Computed values

Bi4IrO9 (P1) by r2SCAN => maximum magnetic moment on an individual atom 0.90 μ_B, volume magnetization μ_0M 0.00 T, energy by which FM order is favored over the best competing order -89 meV per magnetic atom